Simulation summary

At the rev-vdW-DF2 level, the surface step Ni(CO)4(ads) → Ni(CO)3(ads) + CO(ads) on Ni/Si-terminated NiSi(111) with a preadsorbed N(CH3)2 coverage of 2.6 nm⁻² (simulation cell of 1.16 nm² in the surface plane) (remark: the layer rearranges into a higher form than its reference, and a lower one may exist) shows a Ni-C separation at the saddle point for the dissociating bond of 2.64 angstrom, a ν‡ (magnitude of the imaginary frequency, fixed slab) of 51 cm⁻¹, a net adsorbate charge at the transition state from Bader analysis of -2.62 e and a ZPE(TS) − ZPE(reactant state) of -0.03 eV.